DFT results

compound & symmetry & system & theory & remark & result \\
\hline
amorphous Al2O3 with 7.2 OH/nm² & - & reaction O-H* + Mo(MeCp)(CO)2(NO) → O-Mo(CO)2(NO)* + MeCpH (Mo(MeCp)(CO)2(NO) = dicarbonyl(methylcyclopentadienyl)(nitrosyl)molybdenum) at a full inhibitor layer of acetic acid (bound by AcOH + OH* → C2H3O2* + H2O; 5.4 per nm²), less one molecule per cell,, 1.11 nm² of surface per supercell & optB88-vdW//r2SCAN+rVV10 & not checked against measurements; a higher saddle may lie on the way; an unconfirmed saddle; one patch of a glass that a learned potential made; the reference layer relaxed to a lower form; the slab has a lower form & TS energy relative to separated reactants 1.75 eV; activation barrier relative to the adsorbed state 2.89 eV; change in transition-state energy due to the inhibitor (inhibited − uninhibited, most favorable site on each) 1.75 eV \\
interstitial H near the a-ZrO2/a-Al2O3 interface & - & site in a-Al2O3 at 1.7 Å from interface no. 1, bound to 1 O in the +1 state and to 1 Al in the -1 state & HISS & one site in one model; the H stays a proton, with its electrons on the stack's own atoms; the same calculation in HSE06 missed its lab check & Hubbard U of the defect level, U_eff, with q = 0 as the middle charge state -1.70 eV \\
SiOCH, modeled as methylated amorphous SiO2 with 2.8 Si-CH3 and 1.4 OH per nm² & - & reaction O-H* + AsH3 → O-AsH2* + H2, 1.45 nm² of surface per supercell & r2SCAN+rVV10 & one patch of a glass that a learned potential made; the slab may have a lower form & H-H separation at the saddle point (bond formed in the reaction) 1.06 Å; d_TS(As–O) of the bond formed in the reaction 2.16 Å; O–H separation at the saddle point for the bond that breaks 1.16 Å; As–H separation at the saddle point for the bond that breaks 1.92 Å; lower bound for the imaginary normal-mode frequency of the first-order saddle point 1355 cm^-1; zero-point correction to the activation energy measured from the separated reactants -0.08 eV \\
InGaZnO4 in the amorphous state & - & O atom (bonded to 1 Ga and 3 Zn at 1.83 to 2.13 Å), defect-free, melt-quenched sample 5 & r2SCAN & such values missed their lab check; a learned potential made the glass & NQCC C_Q for ¹⁷O -4.02 MHz; EFG tensor asymmetry 0.37 \\
bare Ru(0001) surface & - & ordered monolayer of the thiol C2H6S (R-SH → RS* + ½ H2, R = ethyl), coverage 4.54 molecules nm⁻², 2 per surface cell & optB88-vdW on rev-vdW-DF2 geometries & not checked against measurements; noisy by about 0.05 eV & surface work function prior to functionalisation 5.32 eV \\
(2×1) oxygen-covered Mo(110) surface (½ ML in threefold sites) & - & tetrakis(dimethylamido)hafnium adsorbed, 1.12 nm² of surface per supercell & r2SCAN+rVV10 & not checked against measurements; the adsorbed molecule has a nearly broken bond & adsorption energy of the intact molecule, negative when bound -3.36 eV \\
HfSi2 & Cmcm & interstitial Si & r2SCAN + transition-state theory with r2SCAN vibrations & this method missed its lab check on diffusion in compounds & lg D of the migrating defect in the [001] direction (c axis), D in cm² s⁻¹, 300 °C -9.2 \\
Si(100)-(2×1) with the dangling bond of every dimer atom saturated by one H & - & O atom (in C7H7O; bonded to C, and to Si of the surface) of reacted benzaldehyde (turned into C7H7O (with H from the slab, on Si)), coverage 0.85 × 10¹⁴ cm⁻² & r2SCAN on r2SCAN+rVV10 geometries & other products may be lower & O Bader charge (ground state) -1.39 e; O Bader charge (core-hole state, incl. hole charge) -0.81 e; adsorbate's uptake of Bader electrons in response to core ionisation (overstates the charge transfer) 0.20 \\
oxygen vacancy in amorphous In–Ga–Zn–O (In:Ga:Zn = 2:3:1) & - & 174-atom model no. 4 & r2SCAN & a learned potential made the glass; not checked against measurements & arithmetic mean of the locally relaxed energies at all O sites, relative to the lowest-energy form found, at charge +2 1.74 eV; σ(E) across all O sites, charge state +2, local relaxation only 0.66 eV \\
clean Pt(111) surface & - & O atom (in C9H9O3Ru; bonded to C; O-C 1.15 Å) of the adsorbed product of the step Ru(dmbd)(CO)3 → C9H9O3Ru* + H* (Ru(dmbd)(CO)3 dissociates at a C-H bond of one of the diene's methyls; dmbd = 2,3-dimethylbutadiene), coverage 0.94 × 10¹⁴ cm⁻² & r2SCAN ΔSCF on r2SCAN+rVV10 geometries & not checked against measurements; the program warned about the relaxation's electronic state; the product may have lower forms; a charge-transfer final state, so the main line may lie higher & work-function-corrected O 1s binding-energy shift (φ of the adsorbate-free surface added) relative to C-bound O in the free Ru(dmbd)(CO)3 molecule -0.63 eV; final-state (screening) part of the O 1s shift (relative to O bonded to C in gaseous Ru(dmbd)(CO)3, after adding the adsorbate-free surface's work function) -1.95 eV \\
aqueous conversion of [Zn(C2H4NO2)(H2O)4]⁺ (octahedral, singlet, ligand bound by 1 O on N and 1 carbonyl O, protonated at amide N) to [Zn(C2H4NO2)(H2O)3]⁺ (trigonal bipyramidal, singlet, ligand bound by 1 O on N and 1 carbonyl O, protonated at amide N) & - & balanced by liquid water; ligand, in any protonation state: acetohydroxamate & r2SCAN-D4/SMD//B3LYP-D4 with no outer waters & not checked against measurements & Gibbs energy change under standard-state conditions at 25 °C 7.6 kJ mol⁻¹ \\
orthorhombic Hf0.5Zr0.5O2 sandwiched between two TiN(111) electrodes & - & Zr atom (bonded to 6 O at 2.13 to 2.42 Å; 2.5 Å into the orthorhombic Hf0.5Zr0.5O2 from the electrode's outer plane that the polarization points towards) in a stack & r2SCAN & one small model of the interface; the stack's own moments are left out & Zr Bader charge (ground state) 1.82 e; core-hole-induced increase in on-site electron occupation for bands within about 1 eV of E_F 0.96 \\